- the reaction O2* → 2 O* on Rh(111) precovered with 1.3 acac per nm², 1.57 nm² cell, acac: acetylacetonate: rev-vdW-DF2 breaking O–O bond length in the transition state 1.67 Å, magnitude of the imaginary vibrational wavenumber at the saddle point, slab kept rigid 398 cm^-1, net adsorbate charge at the transition state from Bader analysis -0.93 e, ZPVE correction to the forward barrier height -0.03 eV